Calculated properties

compound & method & remark & frozen-ion inverse interfacial capacitance [m²/F] & ΔEOT (frozen ions) [angstrom] \\
\hline
LiTaO3(11-20) (R3c)/NiSi2(110) (Fm-3m) interface & r²SCAN+rVV10 & carriers leaked into the film; an idealized interface; this method failed its lab check & -2.1 & -0.7 \\
HfO2(210) (Pca2_1)/Pt(111) (Fm-3m) interface & r²SCAN+rVV10 & an idealized interface; this method failed its lab check & 0.9 & 0.3 \\
BeO(10-10) (P6_3mc)/TiN(100) (Fm-3m) interface & r²SCAN+rVV10 & an idealized interface; this method failed its lab check & 2.0 & 0.7 \\
LaLuO3(100) (Pnma)/WC(10-10) (P-6m2) interface & r²SCAN+rVV10 & an idealized interface; this method failed its lab check & 0.5 & 0.2 \\